Calculated properties

| Crystal | Symmetry | Functional | Result |
|---|---|---|---|
| Mg2SiTe4 | I-42m | r²SCAN+rVV10 shifted to the HSE06 gap | theoretical onset above band gap 0.55 eV; onset of direct absorption at 10 per μm 2.94 eV; direct absorption at 589 nm 0.00 per μm; efficiency of an ideal solar cell 0.5 μm thick by direct absorption 5.5 % |
| Cd6Si6O17(OH)2 | P-1 | r2SCAN | field gradient Vzz (H) 4.27 ×10²¹ V/m²; field gradient's asymmetry (H) 0.01; quadrupole coupling size (H) 0.295 MHz; highest NQR line (H) 0.222 MHz |
| Sn4Sb2AsSe | Fmm2, #42 | r²SCAN+rVV10 | volume 27.2 Å³ per atom |
| Bi2LaSb2 | Cmcm, #63 | r²SCAN+rVV10 | mean Bader basin volume (La) 23.8 Å³; mean Bader basin volume (Bi) 33.1 Å³; mean Bader basin volume (Sb) 33.8 Å³ |
| Bi2Y2Cs2S | I4/mmm, #139 | HSE06 | theoretical band gap with spin-orbit coupling 0.00 eV |
| double perovskite RuDySr2O6 | - | r2SCAN | elastic constant (C44) 69.7 GPa; elastic constant (C55) 62.1 GPa; elastic constant (C66) 96.0 GPa; elastic constant (C15) -3.0 GPa; elastic constant (C25) 2.7 GPa; elastic constant (C35) -1.9 GPa |
| InTe | P-6m2 | r²SCAN+rVV10 shifted to the HSE06 gap | refractive index at 589 nm (across c) 3.45; refractive index at 589 nm (along c) 3.53 |
| AmScO3 | Pnma, #62 | r2SCAN | electron effective mass 7.20 electron masses |